Calculated properties

r²SCAN predicts that the (210) surface plane of Ba2MgSeO6 (Fm-3m) (outermost layer half a layer of Ba2O2, subsurface O) has a surface energy of 1.01 J m-2.
r2SCAN+rVV10 predicts that the (110) surface plane of La3BiSe6 (Cmc21) (outermost layer Se, subsurface La) has a surface energy of 0.65 J m-2.
r2SCAN+rVV10 predicts that the (130) surface plane of Ba3Sb4 (Fdd2) (outermost layer Sb, subsurface Sb and 3 Ba) has a surface energy of 0.54 J m-2.
r²SCAN gives the (20-1) surface plane of Li4Ca2MgSi2N6 (C2/m) (outermost layer Li2Si, subsurface 2 N) a surface energy of 0.81 J m-2.
r²SCAN gives the (100) surface plane of AgHfO(PO4) (C2/c) (outermost layer O, subsurface O and AgHfOP) a surface energy of 0.67 J m-2.
r²SCAN gives the (112) surface plane of GdNbO4 (I41/a) (outermost layer O, subsurface 2 O) a surface energy of 1.15 J m-2.
r2SCAN+rVV10 gives the (101) surface plane of stannite-type Cu2HgSnTe4 (outermost layer half a layer of Hg, subsurface Te) a surface energy of 0.48 J m-2.
r²SCAN predicts that the (101) surface of YNb2Al4 (I4/mmm) (ending in 2 Al over Nb) has a surface energy of 1.85 J m-2.